First-principles data

Sr$_{3}$ZrTi$_{2}$O$_{9}$ [P$\bar{3}$m1, no. 164], on the lattice of Ba3ZrTi2O9; HSE06; calculated band-gap energy 3.6 eV
ordered YSc$_{0.5}$In$_{0.5}$N$_{2}$ [Pmm2, no. 25]; PBEsol; hole effective mass (harmonic mean over directions) 0.413 m_0
MnFe$_{2}$Co$_{2}$ [Fmm2, no. 42]; MEAM (force field); volume per atom 12 Å³ per atom
Ba$_{2}$OsN$_{2}$ [I4/mmm, no. 139]; mBEEF; CBM effective mass 0.18 m_0
Fe$_{6}$PtPd [C2/m, no. 12], C2/m order; PBEsol; volume per atom 12 Å³ per atom
ordered In$_{0.25}$Al$_{0.75}$As [Amm2, no. 38]; PET-OMat-S+D3(BJ) (machine-learned potential); configurational energy (Pmm2 ordering taken as zero) 8.721 meV per atom
ordered Ge$_{0.75}$Si$_{0.25}$ [P2$_{1}$/m, no. 11], +2% biaxial strain in the (001) plane; r²SCAN (remark: without LO-TO splitting); maximum zone-center phonon frequency (no LO-TO splitting) 452 cm^-1
Na2LiCa6N3S3 [C2/m]; PBEsol; hole effective mass (harmonic mean over directions) 0.543 m_0
U$_{2}$NiHgSn$_{2}$ [P$\bar{6}$m2, no. 187]; PBEsol; calculated band-gap energy 0.0 eV
CaP2GeO6 [R-3]; LDA (remark: doubtful: it includes the strain energy of another functional's geometry); heat of formation -2.0 eV per atom
ordered TiS$_{0.5}$Se$_{1.5}$ [Pmm2, no. 25]; rVV10 (remark: doubtful: the average over energy may be far from the value at the Fermi level itself, and can even change the other way); DOS near E$_{F}$ (about ±0.4 eV) 0.547 states/eV per atom
Mg2Cd5Te7 [R3m], +2.25% biaxial strain in the (0001) plane, other dimensions held; PBEsol; CBM effective mass 0.08 m_0
W$_{3}$CrB$_{4}$ [Imm2, no. 44], +0.75% uniaxial strain along [100]; MACE-MPA-0 (machine-learned potential); volume per atom 10 Å³ per atom
La$_{2}$InTe [R$\bar{3}$m, no. 166]; HSE06; calculated band-gap energy 0.0 eV
MgAg$_{2}$MnO$_{4}$ [P2/m, no. 10], -0.75% biaxial strain in the (001) plane; N12; maximum atom-resolved spin moment 2.646 μ_B; strain energy 1.274 meV per atom; average in-plane normal stress (+ tensile, − compressive) -2.011 GPa
Sc2Ni9Ga [P4/mmm], -2.4% biaxial strain in the (001) plane; LDA; net magnetic moment μ 0.0 Bohr magnetons per atom